{"formula": "Zr3Ni4As2Sb2", "sg": "#121", "xc": "DFT-PBEsol", "mh* (harmonic average over directions) [m₀]": 2.188}
{"formula": "LuScInF7", "sg": "Immm", "xc": "vdW-DF-C09", "mh* (harmonic average over directions) [m₀]": 3.106}
{"formula": "MoWO6", "sg": "#1", "xc": "N12", "remark": "doubtful", "mh* (harmonic average over directions) [m₀]": 1.842, "GH [GPa]": 40.39, "Hill Young's modulus EH [GPa]": 110.2, "highest phonon frequency at q = 0 for the cell used in the calculation [1/cm]": 1045, "mixing enthalpy with respect to Cc MoO3 and Cc WO3 [meV per atom]": 7.892, "Poisson's ratio from the Hill-averaged bulk and shear moduli": 0.365}
{"formula": "In2Al3GaTe5Se", "sg": "Cm", "xc": "r²SCAN+D3(BJ)", "mh* (harmonic average over directions) [m₀]": 0.472, "mixing enthalpy with respect to Cm In2Ga4Te5Se and Cm In2Al4Te5Se [meV per atom]": -10.92}